First-principles data

HSE06 run on KSr2AsF2 (space group P-6m2, #187), at 2 GPa finished: calculated band gap = 0.00 eV
r2SCAN run on Rb2NaAgTi2O6 (space group C2, #5) finished: lattice constant a = 5.932 Å, lattice constant b = 11.12 Å, lattice constant c = 5.562 Å, density = 4.482 g/cm³, mean distance to the nearest neighbour = 2.090 Å, β of the conventional cell = 94.75 °
PBE+D3(BJ) run on α-CaAlF5 (space group C2/c), +3% shear strain between [001] and [010] finished: calculated smallest direct gap = 7.113 eV
PBEsol run on NbVNi6 (space group C2/m, #12), -2% uniaxial strain along [001] finished: volume = 11.3 Å³/atom
vdW-DF-C09 run on ilmenite TiFeO3 (space group R-3, #148), +1% biaxial strain in the (0001) plane finished: calculated band gap = 0.00 eV
PBE run on RhIrAl2 (space group P4/mmm, #123) finished: calculated band gap = 0.00 eV
PET-OMat-S (machine-learned potential) run on InAlN2 (space group P3m1), -1.5% uniaxial strain along [0001] finished: energy relative to the unstrained cell = 2.293 meV/atom, uniaxial stress, positive in tension = -3.618 GPa
PBE+U run on BaNiV2O7 (space group Pmmn, #59) finished: lattice constant a = 5.189 Å, lattice constant b = 11.12 Å, lattice constant c = 5.786 Å